{"compound": "amorphous GaZnO_x (Ga/Zn = 1/5)", "system": "O atom (bonded to 4 Zn; 2.90 Å from the defect) at interstitial H (charge -1; as a hydroxyl; nearest metals Ga at 2.4 Å, Zn at 2.4 Å, Zn at 2.8 Å, Zn at 3.0 Å and Zn at 3.1 Å)", "method": "r2SCAN", "remark": "such values missed their lab check; a learned potential made the glass; metals trap two of the electrons, and in HSE06 such forms are almost never as stable as charge +1; includes a lasting rearrangement of the glass", "quadrupole coupling C_Q of ¹⁷O [MHz]": 2.59, "field-gradient asymmetry η": 0.70}
{"compound": "amorphous InZnO_x (In/Zn = 5/1)", "system": "O atom (bonded to 4 In at 2.09 to 2.24 Å), defect-free, melt-quenched sample 7", "method": "LAK on r2SCAN geometries", "remark": "such values missed their lab check; a learned potential made the glass", "quadrupole coupling C_Q of ¹⁷O [MHz]": 3.01}
{"compound": "amorphous InGaO_x (In/Ga = 1/2)", "system": "O atom (bonded to 1 In and 2 Ga; 3.29 Å from the defect) at an O vacancy (charge +2; the missing O was bonded to 3 Ga; nearest metals Ga at 2.1 Å, Ga at 2.4 Å, Ga at 2.5 Å, In at 3.2 Å and Ga at 3.3 Å)", "method": "r2SCAN", "remark": "such values missed their lab check; a learned potential made the glass", "quadrupole coupling C_Q of ¹⁷O [MHz]": 5.31, "field-gradient asymmetry η": 0.51}
{"compound": "amorphous In-Zn oxide (In:Zn = 1:2)", "system": "O atom (bonded to 3 In and 1 Zn at 2.10 to 2.45 Å), defect-free, quenched sample 6", "method": "r2SCAN with semicore states", "remark": "such values missed their lab check; a learned potential made the glass", "quadrupole coupling C_Q of ¹⁷O [MHz]": 3.81}
{"compound": "amorphous In-Ga-Zn oxide (In:Ga:Zn = 1:4:1)", "system": "O atom (neighbours Ga at 1.88 Å (which has 4 O), Ga at 1.96 Å (5 O), Ga at 2.02 Å (5 O); 2.61 Å from the defect) at an O vacancy (charge +2; the missing O was bonded to 1 In and 2 Ga; nearest metals In at 1.8 Å, Ga at 2.2 Å, Ga at 2.5 Å, In at 3.2 Å and Ga at 3.5 Å)", "method": "r2SCAN", "remark": "such values missed their lab check; a learned potential made the glass; includes a lasting rearrangement of the glass", "quadrupole coupling C_Q of ¹⁷O [MHz]": 7.49, "field-gradient asymmetry η": 0.31}
{"compound": "amorphous GaZnO_x (Ga/Zn = 5/1)", "system": "O atom (bonded to 1 Ga and 2 Zn; to 2 Ga and 2 Zn without the defect; 2.48 Å from the defect) at an O vacancy holding one H (charge +1; as H on metal; the missing O was bonded to 2 Ga and 1 Zn; nearest metals Ga at 1.8 Å, Ga at 2.2 Å, Zn at 2.4 Å, Ga at 2.9 Å and Ga at 3.1 Å)", "method": "HSE06 on r2SCAN geometries", "remark": "such values missed their lab check; a learned potential made the glass", "quadrupole coupling C_Q of ¹⁷O [MHz]": 3.82}
{"compound": "amorphous InGaO_x (In/Ga = 1/5)", "system": "O atom (bonded to 3 Ga; to 1 In and 3 Ga without the defect; 3.31 Å from the defect) at an O vacancy (charge +2; the missing O was bonded to 3 Ga; nearest metals Ga at 1.6 Å, Ga at 2.0 Å, Ga at 2.1 Å, In at 2.9 Å and Ga at 3.6 Å)", "method": "r2SCAN", "remark": "such values missed their lab check; a learned potential made the glass", "quadrupole coupling C_Q of ¹⁷O [MHz]": 5.20, "field-gradient asymmetry η": 0.47}
{"compound": "amorphous GaZnO_x (Ga/Zn = 1/1)", "system": "O atom (bonded to 2 Ga and 1 Zn; 2.98 Å from the defect) at an O vacancy holding one H (charge +1; as H on metal; the missing O was bonded to 1 Ga and 2 Zn; nearest metals Zn at 1.6 Å, Zn at 1.9 Å, Ga at 2.8 Å, Ga at 3.2 Å and Ga at 3.4 Å)", "method": "HSE06 on r2SCAN geometries", "remark": "such values missed their lab check; a learned potential made the glass; includes a lasting rearrangement of the glass", "quadrupole coupling C_Q of ¹⁷O [MHz]": -4.25}
{"compound": "In-Ga-Zn oxide (amorphous, 2:3:1 metal atomic ratio)", "system": "O atom (bonded to 1 In, 1 Ga and 1 Zn at 1.84 to 2.07 Å), defect-free, melt-quenched sample 7", "method": "r2SCAN with semicore states", "remark": "such values missed their lab check; a learned potential made the glass", "quadrupole coupling C_Q of ¹⁷O [MHz]": 5.49}
{"compound": "amorphous InGaO_x (In/Ga = 1/1)", "system": "O atom (bonded to 2 In and 1 Ga; 2.61 Å from the defect) at an O vacancy with one H 2.4 Å away (charge -1; as H on metal; the missing O was bonded to 1 In and 2 Ga; the metals nearest to the vacant site are Ga at 1.3 Å, In at 1.9 Å, Ga at 2.2 Å, Ga at 3.6 Å and In at 3.6 Å)", "method": "LAK on r2SCAN geometries", "remark": "such values missed their lab check; a learned potential made the glass; metals trap two of the electrons, and in HSE06 such forms are almost never as stable as charge +1", "quadrupole coupling C_Q of ¹⁷O [MHz]": 3.38}
{"compound": "glassy Ga2O3", "system": "O atom (of a hydroxyl; neighbours Ga at 1.91 Å (which has 3 O), Ga at 2.00 Å (5 O); H at 0.963 Å; 0.96 Å from the defect) at interstitial H (charge -1; as a hydroxyl; nearest metals Ga at 2.5 Å, Ga at 2.6 Å, Ga at 3.1 Å, Ga at 3.1 Å and Ga at 3.2 Å)", "method": "HSE06 on r2SCAN geometries", "remark": "such values missed their lab check; a learned potential made the glass; metals trap two of the electrons; includes a lasting rearrangement of the glass", "quadrupole coupling C_Q of ¹⁷O [MHz]": -7.07, "field-gradient asymmetry η": 0.46}
{"compound": "In-Ga-Zn oxide (amorphous, 5:1:6 metal atomic ratio)", "system": "O atom (bonded to 1 In, 1 Ga and 2 Zn; 2.58 Å from the defect) at interstitial H (charge -1; as H on metal; nearest metals In at 1.9 Å, In at 2.1 Å, Zn at 2.7 Å, Zn at 2.9 Å and In at 3.1 Å)", "method": "r2SCAN", "remark": "such values missed their lab check; a learned potential made the glass; usually not the lowest form at this charge", "quadrupole coupling C_Q of ¹⁷O [MHz]": -3.96, "field-gradient asymmetry η": 0.69}
{"compound": "amorphous InZnO_x (In/Zn = 1/5)", "system": "O atom (bonded to 1 In and 3 Zn; 3.00 Å from the defect) at interstitial H (charge -1; as H on metal; nearest metals Zn at 1.6 Å, Zn at 1.6 Å, Zn at 2.6 Å, Zn at 2.7 Å and Zn at 2.9 Å)", "method": "HSE06 on r2SCAN geometries", "remark": "such values missed their lab check; a learned potential made the glass; the structure isn't a minimum in HSE06; usually not the lowest form at this charge; includes a lasting rearrangement of the glass; the sign means little, as η is near 1", "quadrupole coupling C_Q of ¹⁷O [MHz]": 0.86}
{"compound": "amorphous InGaO_x (In/Ga = 2/1)", "system": "O atom (bonded to 3 In and 1 Ga; to 2 In and 1 Ga without the defect; 3.21 Å from the defect) at an O vacancy (charge 0; the missing O was bonded to 2 In and 1 Ga; nearest metals Ga at 1.7 Å, In at 1.9 Å, In at 2.4 Å, In at 3.0 Å and Ga at 3.1 Å)", "method": "HSE06 on r2SCAN geometries", "remark": "such values missed their lab check; a learned potential made the glass", "quadrupole coupling C_Q of ¹⁷O [MHz]": 3.35}
{"compound": "In-Ga-Zn oxide (amorphous, 2:1:3 metal atomic ratio)", "system": "O atom (bonded to 1 In and 2 Zn at 1.88 to 2.14 Å), defect-free, melt-quenched sample 3", "method": "r2SCAN with semicore states", "remark": "such values missed their lab check; a learned potential made the glass", "quadrupole coupling C_Q of ¹⁷O [MHz]": 4.45}
{"compound": "In-Ga-Zn oxide (amorphous, 3:2:1 metal atomic ratio)", "system": "O atom (bonded to 3 In; to 4 In without the defect; 2.40 Å from the defect) at an O vacancy holding two H (charge +2; as one H on metal and a hydroxyl; the missing O was bonded to 2 In, 1 Ga and 1 Zn; nearest metals Zn at 1.8 Å, Ga at 1.9 Å, In at 2.8 Å, In at 2.8 Å and In at 3.2 Å)", "method": "r2SCAN", "remark": "such values missed their lab check; a learned potential made the glass; the sign means little, as η is near 1", "quadrupole coupling C_Q of ¹⁷O [MHz]": -4.69, "field-gradient asymmetry η": 0.97}
{"compound": "In-Ga-Zn oxide (amorphous, 1:2:1 metal atomic ratio)", "system": "O atom (bonded to 2 Ga and 1 Zn; 2.91 Å from the defect) at an O vacancy holding one H (charge +1; as H on metal; the missing O was bonded to 1 In and 2 Ga; nearest metals Ga at 1.8 Å, Ga at 2.2 Å, In at 3.3 Å, In at 3.4 Å and Ga at 3.5 Å)", "method": "r2SCAN", "remark": "such values missed their lab check; a learned potential made the glass", "quadrupole coupling C_Q of ¹⁷O [MHz]": 5.66, "field-gradient asymmetry η": 0.53}
{"compound": "amorphous In-Zn oxide (In:Zn = 1:1)", "system": "O atom (bonded to 2 In and 1 Zn; 3.12 Å from the defect) at an O vacancy with one H 3.4 Å away (charge -1; as H on metal; the missing O was bonded to 3 In and 1 Zn; the metals nearest to the vacant site are Zn at 1.6 Å, In at 1.9 Å, In at 1.9 Å, In at 2.8 Å and In at 3.4 Å)", "method": "r2SCAN", "remark": "such values missed their lab check; a learned potential made the glass; it may ionize in a larger cell; metals trap two of the electrons, and in HSE06 such forms are almost never as stable as charge +1", "quadrupole coupling C_Q of ¹⁷O [MHz]": -6.04, "field-gradient asymmetry η": 0.87}
{"compound": "In-Ga-Zn oxide (amorphous, 5:1:3 metal atomic ratio)", "system": "O atom (bonded to 4 In; 3.38 Å from the defect) at an O vacancy with one H 3.8 Å away (charge -1; as H on metal; the missing O was bonded to 1 Ga and 2 Zn; the metals nearest to the vacant site are In at 1.6 Å, In at 1.8 Å, Zn at 1.9 Å, Zn at 3.5 Å and In at 3.6 Å)", "method": "r2SCAN", "remark": "such values missed their lab check; a learned potential made the glass; it may ionize in a larger cell; metals trap two of the electrons, and in HSE06 such forms are almost never as stable as charge +1", "quadrupole coupling C_Q of ¹⁷O [MHz]": 1.47, "field-gradient asymmetry η": 0.45}
{"compound": "amorphous In-Ga-Zn oxide (In:Ga:Zn = 10:1:1)", "system": "O atom (bonded to 2 In and 1 Ga; 3.97 Å from the defect) at interstitial H (charge -1; as H on metal; nearest metals In at 1.9 Å, In at 2.0 Å, Zn at 2.5 Å, In at 3.0 Å and In at 3.6 Å)", "method": "LAK on r2SCAN geometries", "remark": "such values missed their lab check; a learned potential made the glass; usually not the lowest form at this charge", "quadrupole coupling C_Q of ¹⁷O [MHz]": 5.03}
{"compound": "In-Ga-Zn oxide (amorphous, 4:1:1 metal atomic ratio)", "system": "O atom (bonded to 4 In; 3.16 Å from the defect) at an O vacancy holding one H (charge +1; as H on metal; the missing O was bonded to 3 In; nearest metals In at 2.1 Å, In at 2.2 Å, In at 2.2 Å, In at 3.0 Å and In at 3.5 Å)", "method": "LAK on r2SCAN geometries", "remark": "such values missed their lab check; a learned potential made the glass", "quadrupole coupling C_Q of ¹⁷O [MHz]": 1.30}
{"compound": "In-Ga-Zn oxide (amorphous, 1:1:2 metal atomic ratio)", "system": "O atom (bonded to 1 In, 1 Ga and 1 Zn at 1.82 to 2.02 Å), defect-free, melt-quenched sample 7", "method": "LAK on r2SCAN geometries", "remark": "such values missed their lab check; a learned potential made the glass", "quadrupole coupling C_Q of ¹⁷O [MHz]": 5.02}
{"compound": "In-Ga-Zn oxide (amorphous, 1:3:6 metal atomic ratio)", "system": "O atom (bonded to 2 Ga and 2 Zn at 1.86 to 2.16 Å), defect-free, melt-quenched sample 5", "method": "LAK on r2SCAN geometries", "remark": "such values missed their lab check; a learned potential made the glass", "quadrupole coupling C_Q of ¹⁷O [MHz]": 4.13}
{"compound": "glassy In2O3", "system": "O atom (bonded to 3 In at 2.04 to 2.17 Å) (the lower in coupling of 2 such), defect-free, melt-quenched sample 7", "method": "LAK on r2SCAN geometries", "remark": "such values missed their lab check; a learned potential made the glass", "quadrupole coupling C_Q of ¹⁷O [MHz]": 4.40}
{"compound": "amorphous InZnO_x (In/Zn = 1/3)", "system": "O atom (bonded to 4 Zn; 3.74 Å from the defect) at an O vacancy with one H 2.1 Å away (charge -1; as H on metal; the missing O was bonded to 2 In and 2 Zn; the metals nearest to the vacant site are Zn at 1.7 Å, In at 2.0 Å, Zn at 2.3 Å, In at 2.6 Å and Zn at 2.6 Å)", "method": "r2SCAN", "remark": "such values missed their lab check; a learned potential made the glass; it may ionize in a larger cell; metals trap two of the electrons, and in HSE06 such forms are almost never as stable as charge +1", "quadrupole coupling C_Q of ¹⁷O [MHz]": 3.09, "field-gradient asymmetry η": 0.34}
{"compound": "low-density amorphous structure of InGaZnO4 at 5.24 grams per cubic centimetre", "system": "O atom (bonded to 1 Ga and 2 Zn; 2.98 Å from the defect) at an O vacancy (charge 0; the missing O was bonded to 2 Ga and 1 Zn; nearest metals Ga at 1.3 Å, Ga at 1.5 Å, Zn at 3.1 Å, Ga at 3.9 Å and In at 3.9 Å)", "method": "LAK on r2SCAN geometries", "remark": "such values missed their lab check; a learned potential made the glass", "quadrupole coupling C_Q of ¹⁷O [MHz]": 4.33}
{"compound": "In-Ga-Zn oxide (amorphous, 2:1:2 metal atomic ratio)", "system": "O atom (bonded to 1 Ga and 2 Zn; 3.06 Å from the defect) at interstitial H (charge -1; as a hydroxyl; nearest metals Ga at 2.3 Å, Zn at 2.4 Å, In at 2.9 Å, Zn at 3.1 Å and In at 3.3 Å)", "method": "LAK on r2SCAN geometries", "remark": "such values missed their lab check; a learned potential made the glass; the structure isn't a minimum in HSE06; metals trap two of the electrons, and in HSE06 such forms are almost never as stable as charge +1; includes a lasting rearrangement of the glass", "quadrupole coupling C_Q of ¹⁷O [MHz]": 3.70}
{"compound": "amorphous InGaO_x (In/Ga = 3/1)", "system": "O atom (bonded to 1 In and 3 Ga at 1.89 to 2.16 Å), defect-free, melt-quenched sample 5", "method": "r2SCAN with semicore states", "remark": "such values missed their lab check; a learned potential made the glass", "quadrupole coupling C_Q of ¹⁷O [MHz]": 2.37}
{"compound": "amorphous GaZnO_x (Ga/Zn = 2/1)", "system": "O atom (bonded to 2 Ga and 1 Zn at 1.85 to 1.96 Å), defect-free, melt-quenched sample 7", "method": "r2SCAN with semicore states", "remark": "such values missed their lab check; a learned potential made the glass", "quadrupole coupling C_Q of ¹⁷O [MHz]": 5.86}